According to BLYP, a (100) slab of Pt$_{7}$Ag$_{5}$ (#10) (17.8 Å film) has a work function of 4.87 eV. At the HSE06 level, a (10$\bar{1}$0) slab of La$_{3}$CSb (#194) (12.1 Å film) shows a work function of 3.00 eV. At the PBEsol level, a (101) slab of Ca$_{2}$ScPd$_{3}$ (about 10 Å thick (on the ordered crystal's own axes), with Li for the outermost Ca) shows a work function of 3.67 eV. At the r2SCAN+D3(BJ)-ATM level, Br$_{\mathrm{S}}$ (site 1 of 3) in a sheet of ordered HfPtS$_{1.5}$Se$_{2.5}$ (1 in 9) shows a work function of 5.19 eV. At the PBEsol level, a (100) slab of TiMoVO$_{6}$ (#102) (7.0 Å film) (remark: doubtful) shows a work function of 5.50 eV. According to v2-sregTM, a (100) slab of Ca$_{5}$LaN$_{4}$ (#12) (15.2 Å film) has a work function of 3.18 eV. According to HISS, the (101) surface of Y3Rh2Sn (P4/mmm) (9.7 Å film) has a work function of 3.10 eV. According to r2SCAN, a (001) slab of Pd$_{6}$CuGa$_{5}$ (#10) (18.4 Å film) has a work function of 4.74 eV. At the r2SCAN+SOC level, a (110) slab of Y$_{5}$Ir$_{4}$In (#123) (7.1 Å film) shows a work function of 3.59 eV. According to HSEsol, a (10$\bar{1}$0) slab of Pd$_{2}$Bi (#189) (13.3 Å film) has a work function of 4.50 eV. At the mBEEF level, the (10-10) surface of CaPt2In (P63/mmc) (7.9 Å film) shows a work function of 3.79 eV. According to HSE06, a (100) slab of ZrRh$_{2}$ (about 11 Å thick, with Ru for the outermost Rh) (remark: doubtful: this k-mesh is coarse for a metal) has a work function of 3.89 eV. According to PBEsol, a (11$\bar{2}$0) slab of SrCuGe (#194) (6.2 Å film) has a work function of 3.29 eV. At the r2SCAN+SOC level, a (001) slab of Zr$_{3}$NbN$_{3}$ (#63) (6.9 Å film) shows a work function of 2.96 eV. At the HSEsol level, the (110) surface of Pd8Si2P (C2/m) (11.6 Å film) shows a work function of 4.58 eV. According to r2SCAN, a (110) slab of Ni$_{2}$AgCuIn$_{8}$ (#89) (13.9 Å film) has a work function of 4.52 eV. According to PBEsol, a (010) slab of CuP$_{4}$ (#14) (4.8 Å film) has a work function of 4.95 eV. According to MS1, a (100) slab of Sc$_{2}$Si$_{3}$ (#43) (9.0 Å film) has a work function of 3.45 eV. At the TPSS level, a (110) slab of strontium hexaboride (#221) (5.9 Å film) (remark: doubtful) shows a work function of 4.74 eV. Measurements on SrB6 (Pm-3m) find a work function of 2.7 eV. According to r2SCAN, the (100) surface of CaNiAgGe (P4/nmm) (5.9 Å film) has a work function of 3.19 eV. At the r2SCAN level, a (110) slab of Zr$_{8}$N$_{2}$O$_{3}$ (#12) (5.5 Å film) shows a work function of 3.26 eV. According to vdW-DF, a (101) slab of Zr$_{2}$N (#141) (8.1 Å film) has a work function of 2.34 eV. At the r2SCAN level, a (100) slab of Ca$_{3}$Y (#129) (9.4 Å film) shows a work function of 2.79 eV. According to PBEsol, a (100) slab of CoNiSi$_{2}$ (#4) (13.2 Å film) has a work function of 5.03 eV.